*CCHCH₂CHC → *CCHCHCHC + *H over Ir(111)
functional: rev-vdW-DF2
remark: this method missed its lab check
activation barrier from the adsorbed reactant: 1.09 eV

conversion of the ring species cyclo[C(CH₂CH₃)CH(O)CHCHCHCH]* to cyclo[C(CH₂CH₂)CH(O)CHCHCHCH]* with release of H* onto Ru(101̄1)
functional: rev-vdW-DF2
remark: this method missed its lab check
activation barrier from the adsorbed reactant: 0.57 eV

the reaction AlH(CH3)F* → AlH(CH3)* + F* on Al-terminated RuAl(100)
functional: optB88-vdW//rev-vdW-DF2
remark: the same calculation in rev-vdW-DF2 missed its lab check
activation barrier from the adsorbed reactant: 1.02 eV
energy of the transition state relative to the gas-phase reactant: -1.35 eV

*CH₂C(O)O → *CHC(O)O + *H over Mo(110)
functional: optB88-vdW//rev-vdW-DF2
remark: the same calculation in rev-vdW-DF2 missed its lab check
activation barrier from the adsorbed reactant: 1.20 eV

*AlH₂Cl → *AlHCl + *H over W(110)
functional: optB88-vdW//rev-vdW-DF2
remark: the same calculation in rev-vdW-DF2 missed its lab check
activation barrier from the adsorbed reactant: 0.03 eV
energy of the transition state relative to the gas-phase reactant: -3.22 eV

surface reaction SiH₂N(CH₃)₂_ads → SiHN(CH₃)₂_ads + H_ads on C54-type TiSi₂(131) terminated by both Si and Ti atoms (axis convention a < b < c)
functional: r2SCAN+rVV10//rev-vdW-DF2
remark: the same calculation in rev-vdW-DF2 missed its lab check
activation barrier from the adsorbed reactant: 0.86 eV

H atom transfer from adsorbed SiHCl to the Si-terminated CoSi₂(111) surface, leaving SiCl*
functional: rev-vdW-DF2
remark: this method missed its lab check
activation barrier from the adsorbed reactant: 0.88 eV

conversion of the ring species cyclo[CH(O)CHCHCHCH]* to cyclo[CCH(O)CHCHCH]* with release of H* onto Rh(211)
functional: r2SCAN+rVV10//rev-vdW-DF2
remark: the same calculation in rev-vdW-DF2 missed its lab check; the slab's lower magnetic state isn't used
activation barrier from the adsorbed reactant: 0.53 eV

bond-breaking step that turns adsorbed CH₃CH₂CHC into adsorbed CH₃CHCHC plus hydrogen adatom on Ni/Si-terminated NiSi(111)
functional: r2SCAN+rVV10//rev-vdW-DF2
remark: the same calculation in rev-vdW-DF2 missed its lab check
activation barrier from the adsorbed reactant: 1.27 eV

MoO(OH)* → MoO* + OH* on Si-terminated tetragonal MoSi₂(112)
functional: r2SCAN+rVV10//rev-vdW-DF2
remark: the same calculation in rev-vdW-DF2 missed its lab check
activation barrier from the adsorbed reactant: 0.93 eV

BBB_ads → B2_ads + B_ads step on the Ru/Si-terminated surface of CsCl-type RuSi(110)
functional: RPBE//rev-vdW-DF2
remark: the surface itself rearranges; the saddle has no imaginary mode on a rigid slab
activation barrier from the adsorbed reactant: 1.23 eV

SiF₂I(a) → SiFI(a) + F(a) on the Si-terminated (112) face of the tetragonal polymorph of WSi₂
functional: optB88-vdW//rev-vdW-DF2
remark: the same calculation in rev-vdW-DF2 missed its lab check
activation barrier from the adsorbed reactant: 0.44 eV